Zr2O2SeS (P4/nmm), hydrogen in an interstitial position | the study of a defect (r²SCAN+rVV10, against HSE06's band edges) | ΔHf of the defect at EF = E_VBM + Eg/2 in its most favorable growth limit 2.14 eV
LuWO4Cl(10-1) (P-1) | r2SCAN meta-GGA | γ_surf 0.45 J m-2